Simulation summary

gaseous Ru(allyl)Br(CO)2⁻, doublet, anion of: (allyl)bromodicarbonylruthenium; ωB97X-D3(BJ); C-Ru-C angle: 92 degrees; smallest C-Ru-allyl angle: 101 degrees; largest C-Ru-allyl angle: 133 degrees